First-principles data

Q: What does r²SCAN+rVV10 give for a substrate-free ZrO2 film 8 cation layers thick, cut parallel to the (112) plane of the tetragonal P42/nmc crystal (Miller indices referred to a 3.6 × 3.6 × 5.2 Å cell, 1 NH3 adsorbed per 37 Å² surface cell on each side) (remark: not checked against measurements; the bare film is only metastable; it may have no barrier to the lower form; sensitive to the arrangement of H; only metastable)?
A: The IP − IP_bare (each from the bulk valence band edge and averaged over both faces) is 0.25 eV.